{"formula": "hexagonal ordered Mo0.5W0.5B2", "sg": "P-6m2", "case": "m/n superlattice, m = 2, n = 2", "xc": "PET-MAD-S 1.6 (machine-learned potential)", "ΔH_f [eV per atom]": -0.4}
{"formula": "TiPt2NiSi4", "sg": "Pm", "xc": "rSCAN", "remark": "doubtful: it includes the strain energy of another functional's geometry", "ΔH_f [eV per atom]": -0.5}
{"formula": "LiCuTa2O6", "sg": "R32", "case": "1 + 1 superlattice", "xc": "DFT-PBEsol", "electron band mass [m_0]": 0.61}
{"formula": "monoclinic IrCo2Pt", "sg": "C2/m", "xc": "DFT-PBE", "calculated band gap E_g [eV]": 0.0}
{"formula": "ordered InSe0.5S0.5", "case": "nanosheet", "xc": "LDA (VWN)", "calculated band gap E_g [eV]": 1.5}
{"formula": "Hf2N2IBr", "case": "sheet, two layers, turned 180°, I over N", "xc": "HSE06@PBE", "remark": "doubtful", "electron affinity χ [eV]": 4.3}
{"formula": "bismuth triselenide", "case": "nanosheet, two monolayers stacked with a 180° twist, selenium above selenium", "xc": "PBE+D4", "electron affinity χ [eV]": 5.0}
{"formula": "trigonal ordered Ga0.5Al0.5As", "sg": "P3m1", "xc": "DFT-PBEsol", "a-axis lattice constant [Å]": 3.997, "lattice constant c [Å]": 6.578, "mass per unit volume [g/cm3]": 4.499, "mean nearest-neighbour distance [Å]": 2.451, "mean interatomic distance between arsenic and its 4 nearest neighbouring atoms [Å]": 2.454}
{"formula": "CdZn3SeSTe2", "sg": "P3m1", "case": "1 + 1 superlattice", "xc": "B3LYP", "calculated band gap E_g [eV]": 1.0}
{"formula": "monoclinic Ba2F2BrCl", "sg": "P21/m", "case": "m/n superlattice, m = 2, n = 2", "xc": "DFT-PBEsol", "ΔH_f [eV per atom]": -3.3}
{"formula": "orthorhombic FeCoPt2Pd2Ni2", "sg": "Pmmm", "case": "m/n superlattice, m = 2, n = 2", "xc": "DFT-PBE", "mass per unit volume [g/cm3]": 12.80, "mean nearest-neighbour distance [Å]": 2.647, "a-axis lattice constant [Å]": 3.655, "b [Å]": 3.832, "lattice constant c [Å]": 15.46, "mean interatomic distance between iron and its 12 nearest neighbouring atoms [Å]": 2.681}
{"formula": "rhombohedral InScGaAlO6", "sg": "R3", "case": "m/n superlattice, m = 1, n = 1", "xc": "DFT (LDA)", "Debye characteristic temperature from elastic data [K]": 614.4}
{"formula": "triclinic ordered Ge0.5Sn0.25Si0.25O2", "sg": "P1", "case": "m/n superlattice, m = 1, n = 1", "xc": "MS2", "remark": "doubtful: it includes the strain energy of another functional's geometry", "ΔH_f [eV per atom]": -2.0}
{"formula": "molybdenum(IV) sulfide", "case": "nanosheet, bilayer, parallel stacking, S over S", "xc": "DFT (LDA)", "calculated lowest direct bandgap [eV]": 1.792}
{"formula": "MoTe2", "case": "sheet", "xc": "HSE06@PBE", "calculated lowest direct bandgap [eV]": 1.671}
{"formula": "titanium(IV) selenide", "case": "nanosheet, two monolayers stacked with a 180° twist, selenium above titanium", "xc": "DFT (LDA)", "calculated lowest direct bandgap [eV]": 0.598}
{"formula": "tetragonal Cs2SnCdI6", "sg": "P4/m", "xc": "AM05", "remark": "doubtful: it includes the strain energy of another functional's geometry", "ΔH_f [eV per atom]": -1.0}
{"formula": "indium(II) telluride", "case": "nanosheet, 180°-twisted bilayer with Te in the hollow position", "xc": "PBE+D3", "electron affinity χ [eV]": 4.0}
{"formula": "tetragonal Ba2F2IBr", "sg": "P4mm", "case": "m/n superlattice, m = 1, n = 1", "xc": "DFT (LDA)", "calculated band gap E_g [eV]": 4.2}
{"formula": "gallium monosulfide", "case": "nanosheet, bilayer, parallel stacking, S over S", "xc": "vdW-DF-cx", "calculated band gap E_g [eV]": 2.2}
{"formula": "monoclinic Zr2PdPtSi4", "sg": "Pm", "case": "m/n superlattice, m = 1, n = 1", "xc": "LAK", "remark": "doubtful: it includes the strain energy of another functional's geometry", "ΔH_f [eV per atom]": -0.6}
{"formula": "WSTe", "case": "sheet, two layers, turned 180°, S over Te", "xc": "r²SCAN+rVV10", "remark": "doubtful: the gap is so narrow that the bands may be crossed or inverted", "calculated lowest direct bandgap [eV]": 0.468}
{"formula": "In3AsSb2", "sg": "P3m1", "xc": "DFT-PBEsol", "mean atomic volume [Å^3/atom]": 32}
{"formula": "orthorhombic In3PAs2", "sg": "Imm2", "xc": "PBE+D3", "remark": "doubtful", "VRH shear modulus G [GPa]": 26.05, "VRH Young's modulus [GPa]": 67.44, "isotropic Poisson ratio (VRH)": 0.295, "empirical Vickers hardness estimate [GPa]": 3.933, "polycrystalline longitudinal sound velocity [km/s]": 4.162, "shear sound speed (polycrystalline) [km/s]": 2.246}